Calculated properties

Calculations on a Zn atom (bonded to 4 O; 2.98 Å from the defect) at an O vacancy (charge 0; the missing O was bonded to 1 In, 1 Ga and 1 Zn; nearest metals In at 1.6 Å, Ga at 1.7 Å, Zn at 2.2 Å, Zn at 3.0 Å and Ga at 3.6 Å) in InGaZnO4 in the amorphous state with r²SCAN (remark: such values missed their lab check; a learned potential made the glass) yield a QCC C_Q for Zn-67 of 16.8 MHz and an EFG tensor asymmetry of 0.42.